First-principles data

Formula & Space group & System & Theory & Remark & Result \\
\hline
Hf2O2PbS4Sr & Imm2, No. 44 & - & AK13 & doubtful & me* 0.45 m_0 \\
Ca2MoO5 & C2, No. 5 & P = 3 GPa & HSE06 hybrid DFT & - & calculated minimum direct band gap 4.638 eV \\
K2NbO6Ta & Imm2, No. 44 & ε_biax = -1% in the (010) plane & r2SCAN meta-GGA & doubtful: the cell's symmetry or starting geometry may have kept it from a lower structure & mean nearest-neighbor separation 2.153 Å \\
AlMnMo & I4mm, No. 107 & - & DFT (PBEsol) & - & Debye temperature from elastic constants 558.9 K \\
magnesium cyanamide & R-3m, No. 166 & uniaxial strain ε = -1% along [11-20] & HSE06+BSE & - & lowest direct exciton binding energy 1.551 eV; index of refraction at 589 nm (excitons included) 1.927 \\
InGe & Fd-3m & - & TPSS & - & calculated Eg 0.00 eV \\
Ag3Cs3Sb2 & R-3m, No. 166 & - & DFT-LDA & - & me* 0.34 m_0 \\
CoFeInV & F-43m, No. 216 & - & r2SCAN meta-GGA & not the ground state; doubtful; without LO-TO splitting & highest phonon wavenumber at q = 0 (without LO–TO splitting) 229 cm⁻¹ \\
BaTe3Zr & Cmmm, No. 65 & - & HSE06 hybrid DFT & - & lowest zone-center optical phonon frequency (negative if imaginary) -42.60 cm⁻¹ \\
Ag2YZn2 & I4/mmm, No. 139 & ε_biax = +1.2% in the (110) plane & r2SCAN meta-GGA & - & volume per atom 19.5 Å3/atom \\
PtS2Se2Ti & P3m1, No. 156 & - & r2SCAN-L & doubtful: it includes the strain energy of another functional's geometry & E_f -0.87 eV atom⁻¹ \\
ClScSe & F-43m, No. 216 & - & AM05 & - & energy at which optical absorption first reaches 10 per micrometre 2.138 eV; R at 589 nm 38.01 %; n(589 nm) 4.183; k at 589 nm 0.360; n(193 nm) 1.640; k at 193 nm 1.026 \\